Simulation summary

Formula & Space group & Theory & Result \\
\hline
BiInRbH & #160 & r2SCAN+rVV10 & theoretical direct band gap 0.28 eV; theoretical band gap in the presence of spin-orbit coupling 0.00 eV \\
K3Sc(BO3)2 & P-3m1 & r2SCAN & theoretical direct band gap 3.38 eV \\